{"formula": "3C-SiC", "sg": "F-43m", "case": "Ba on Si's site, charge +2, 4 unpaired electrons", "xc": "r²SCAN", "on-site IFC of Ba (isotropic) [eV/Å²]": 13.7}
{"formula": "α-aluminium oxide", "case": "barium replacing aluminum (BaAl), q = -1, with off-site relaxation of the barium atom", "xc": "HSE06", "on-site spring constant k_min of barium in the most compliant direction [eV/Å²]": 15.1, "intermediate principal value of the onsite force-constant tensor Φii of the barium atom [eV/Å²]": 33.1, "maximum principal value of the onsite force-constant tensor Φii of the barium atom [eV/Å²]": 33.1}
{"formula": "wurtzite gallium(III) nitride", "sg": "P63mc", "case": "barium replacing gallium (BaGa), q = -1", "xc": "PBEsol", "remark": "from a small supercell, whose images affect the defect strongly", "on-site spring constant k_min of barium in the most compliant direction [eV/Å²]": 13.9, "intermediate principal value of the onsite force-constant tensor Φii of the barium atom [eV/Å²]": 13.9, "maximum principal value of the onsite force-constant tensor Φii of the barium atom [eV/Å²]": 14.6}
{"formula": "C", "sg": "Fd-3m", "case": "Ba on C's site, neutral", "xc": "HSE06", "remark": "from a small supercell, whose images affect the defect strongly", "on-site spring constant k_min of barium in the most compliant direction [eV/Å²]": 30.0, "intermediate principal value of the onsite force-constant tensor Φii of the barium atom [eV/Å²]": 30.0, "maximum principal value of the onsite force-constant tensor Φii of the barium atom [eV/Å²]": 77.3}